According to HSE06 ΔSCF on r2SCAN+rVV10 geometries, a surface Al atom (bonded to 3 O, and to Si of the adsorbate; 0.5 Å above the adsorbate-free surface's top heavy atom) beside intact adsorbed SiH2 on clean α-Al2O3(0001) (adsorbate coverage of 0.73 per nm²) (remark: its lab check passed, but had no case like this; its calibration, in a metal, may not carry over; at best metastable, as a reacted form is lower) has a core-level Al 2p3/2 binding energy (from the vacuum level of the adsorbate-free surface, calibrated to one measured line) of 78.23 eV. According to PBEsol ΔSCF on r2SCAN+rVV10 geometries, a surface Al atom (bonded to 3 N, and to Cl of the adsorbate; 1.8 Å below the adsorbate-free surface's top heavy atom) beside intact adsorbed SiMe3Cl on F/AlN(0001) at θ = 0.75 F per surface Al (adsorbate coverage of 1.00 per nm²) (remark: its lab check passed, but had no case like this; the slab has an unscreened polarization field; the slab's own field lowers the top's lines by roughly 0.55 eV against the substrate's; its calibration, in a metal, may not carry over; at best metastable, as a reacted form is lower; a bond of the surface opens) has a core-level Al 2p3/2 binding energy (from the vacuum level of the adsorbate-free surface, calibrated to one measured line) of 80.31 eV. At the PBEsol ΔSCF on r2SCAN+rVV10 geometries level, an Al atom (in C2H5Al; bonded to 2 C, and to 2 Ta of the surface) of reacted AlMe3 (split into C2H5Al (on Ta), H (on Ta) and CH3 (on Ta)) on bare Ta(110) (coverage 0.81 per nm²) (remark: its lab check passed, but had no case like this; its calibration, in a metal, may not carry over; other products may be lower) shows a core-level Al 2p3/2 binding energy (from the Fermi level, calibrated to one measured line) of 72.42 eV. According to HSE06 ΔSCF on r2SCAN+rVV10 geometries, an Al atom (in C2H6AlO; bonded to O and C, and to 2 O of the surface) of the adsorbed product of the step O-AlEt2* + H2O → O-AlEt(OH)* + C2H6 (earlier: AlEt3 monomer binds at O-H and loses Et as C2H6) on a-InGaZnO4 with OH coverage of 6.9 nm⁻² (adsorbate coverage of 0.86 per nm²) (remark: its lab check passed, but had no case like this; one small patch, and a learned potential made the glass; the surface is metastable, as it has a lower form; its calibration, in a metal, may not carry over; the product may have lower forms) has a core-level Al 2p3/2 binding energy (from the vacuum level of the adsorbate-free surface, calibrated to one measured line) of 77.78 eV.